Calculations on a (11-20) slab of Pt-Ni-Al compound Pt3NiAl5 in P3m1 (8.3 Å thick film) with HSE06 yield a vacuum work function of 4.58 eV. With PBEsol+DMFT, we obtain for a magnesium substitutional on manganese (MgMn) in Mn-Cu-In compound MnCu2In in Fm-3m (1-in-8 replacement) a highest long-lived on-site d-electron moment in the paramagnetic (PM) phase of 3.593 μ_B and a max. instantaneous d moment of 3.713 μ_B. With HISS, we obtain for a (110)-oriented LiBi3O4At2 surface in Amm2 (7.9 Å thick film) (remark: doubtful: it includes the strain energy of another functional's geometry) a surface energy per unit area of 0.43 J/m^2. Calculations on a (10-11) film of BaFe2H6 (about 9 Å thick (on the ordered crystal's own axes), with Cl for the outermost H) with vdW-DF-cx (remark: doubtful: the cells may differ in a second way, such as a distortion that only some of them made, so their differences needn't come from the stated change) yield a magnetic moment per atom of 0.55 μB/atom. Calculations on the (11-20) surface of BaPdCuGa in R3m (6.6 Å film) with GGA-PBEsol yield a vacuum work function of 3.01 eV. With r²SCAN, we obtain for a (100) slab of La-Co compound La3Co in Pnma (6.9 Å thick film) an average nearest-neighbour interatomic distance of 2.480 Å, a slab thickness between the outermost nuclei of 6.256 Å and a shortest interatomic contact of 2.149 Å. With GGA-PBEsol, we obtain for a silicon substitutional on antimony (SiSb) (site 1 of 3) in Ga7P4Sb3 in Cm (1-in-9 replacement) a calculated occupied-unoccupied gap of 0.000 eV. With mBEEF, we obtain for a (10-10) slab of Mg-Y-Pt-Al compound Mg3Y3Pt2Al in P-62m (19.3 Å thick film) (remark: doubtful: it includes the strain energy of another functional's geometry) a surface energy per unit area of 1.24 J/m^2. Calculations on a phosphorus substitutional on tin (PSn) (site 1 of 2) in ordered Sn0.2Ge0.6Si0.2 in R3m (1-in-6 replacement) with r²SCAN yield an electronic density of states near the Fermi level (within about 0.4 eV) of 0.155 states/eV per atom. Calculations on neutral interstitial hydrogen (H_i) in ordered Hf2Sn0.5Ge0.5 in P4/mcc (cell size N_atoms = 24) with HSEsol yield an electronic density of states near the Fermi level (within about 0.4 eV) of 0.298 states/eV per atom. With PET-OMat-S (machine-learned potential), we obtain for Nb7Mn6 in R-3m a wavenumber of the lowest-lying optical phonon at the Brillouin zone centre (negative if imaginary) of 70.76 cm-1. Calculations on Cl substituting for Se (site 1 of 3) in CdHgSeTe in P3m1 (1 in 9) with r²SCAN (remark: doubtful: the moment doesn't fit the electron count, so bands are partly filled on this k-mesh) yield a cell spin magnetic moment of 0.555 μ_B and a largest atomic spin magnetic moment of 0.045 μ_B. With HSE06, we obtain for a (010) slab of palladium nickel telluride (Pd2NiTe2) in Ibam (11.3 Å thick film) (remark: doubtful: it includes the strain energy of another functional's geometry) a surface energy per unit area of 0.16 J/m^2. With HSE06, we obtain for trirutile NiSb2O6 a heat of formation of -1.47 eV/atom. Calculations on La6CO5 in C2/m with MACE-MPA-0 (machine-learned potential) yield a wavenumber of the lowest-lying optical phonon at the Brillouin zone centre (negative if imaginary) of 85.52 cm-1. With r²SCAN, we obtain for a neutral vacant silver site (VAg) in Ba-Ag-Sn compound BaAg2Sn3 in P6/mmm (cell size N_atoms = 36) an electronic density of states near the Fermi level (within about 0.4 eV) of 0.375 states/eV per atom. Calculations on a tin substitutional on thallium (SnTl) in Li-Tl compound Li3Tl in Fm-3m (1-in-8 replacement) with PET-MAD-S 1.6 (machine-learned potential) yield a substitution energy E_sub of -0.71 eV. Calculations on an antimony substitutional on silicon (SbSi) in Nb4SiC2 in Cmcm (1-in-6 replacement) with r²SCAN yield a unit cell dimension a of 3.318 Å, a cell length b of 10.49 Å, a unit-cell edge length c of 11.15 Å, an average distance from the impurity site to the 6 nearest atoms of 2.706 Å and a volumetric strain based on volume per atom of 1.610 %. Calculations on a (100) slab of Mg-Hf-Bi compound MgHfBi in P4/nmm (8.7 Å thick film) with vdW-DF3-opt1 yield an electronic density of states near the Fermi level (within about 0.2 eV) of 0.388 states/eV per atom. With GGA-PBEsol, we obtain for an iodine substitutional on selenium (ISe) in magnesium aluminum selenide (MgAl2Se4) in I-4 (1-in-20 replacement) a substitution energy E_sub of 2.08 eV. With LDA, we obtain for magnesium lanthanum arsenide (Mg2LaAs2) in P-3m1 an electronic density of states near the Fermi level (within about 0.2 eV) of 0.392 states/eV per atom. With GGA-PBEsol, we obtain for a (11-20) slab of rubidium manganese vanadium chloride (RbMnVCl6) in P312 (9.5 Å thick film) a largest atomic spin magnetic moment of 4.430 μ_B. Calculations on a tantalum substitutional on molybdenum (Ta_Mo) in titanium vanadium molybdenum oxide (TiVMo2O10) in P4 (1-in-4 replacement) with r²SCAN yield a cell spin magnetic moment of 1 μ_B and a largest atomic spin magnetic moment of 0.472 μ_B. Calculations on a platinum substitutional on palladium (PtPd) in calcium palladium ruthenium germanide (CaPdRuGe2) in I-4m2 (1-in-5 replacement) with mBEEF yield an electronic density of states near the Fermi level (within about 0.4 eV) of 0.346 states/eV per atom.